| formula | system | theory | remark | result |
|---|---|---|---|---|
| O vacancy next to 2 N incorporated in place of 2 O near the interface of an amorphous SiO2 film on amorphous InGaZnO4 in model 2 | 3.2 Å into the amorphous InGaZnO4 from interface 1 | HISS | one site in one model; the glass itself may hold the carrier; a nearby site is lower; a lower state of another sort isn't counted; the defect moves or rebonds away from this site; includes a wider rearrangement of the stack; an unsure charge correction; the same calculation in HSE06 missed its lab check | defect level (+4/0) above EV of a-InGaZnO4 2.88 eV |
| an O vacancy near the interface of amorphous Al2O3 on amorphous InGaZnO4 | 5.1 Å into the amorphous InGaZnO4 from interface 2, at a site bonded to 2 In + 2 Zn | r2SCAN meta-GGA | one site in one model; one charge is only metastable; the glass itself may hold the carrier; includes a wider rearrangement of the stack; not converged with the cell's size; a lower structure may be missing; the same calculation in HSE06 missed its lab check | defect level (+2/+1) above EV of a-InGaZnO4 2.36 eV; defect level (+2/0) above EV of a-InGaZnO4 1.75 eV |